First-principles data

When CrNiRh₂ (Pmmm, No. 47) is calculated with r²SCAN, the volume-normalised absorption cross-section of a small spherical particle in water over 400–700 nm is 10 μm²/μm³ and the volume-normalised absorption cross-section of a small spherical particle in water over 700–1350 nm is 2.7 μm²/μm³.
We ran r²SCAN on Au₅As (Amm2, No. 38) and found that its volume-normalised absorption cross-section of a small spherical particle in water over 400–700 nm is 17 μm²/μm³ and its volume-normalised absorption cross-section of a small spherical particle in water over 700–1350 nm is 3.0 μm²/μm³.